First-principles data

the aqueous cleavage of the Si-O bond of Si(OH)3-OAl(OH)2(H2O) (a cluster model of a silicate of Al) by water, 3 further explicit waters, in pure water, associative path by LC-ωPBE-D3(BJ)/SMD//B3LYP-D4 (remark: this method missed its lab check; includes the metal's uptake of water; the metal may hold too few waters; forms with a further bridge, which can be much lower, were left out) => free energy of the product complex with respect to the isolated reactants at 25 °C 10.9 kJ mol⁻¹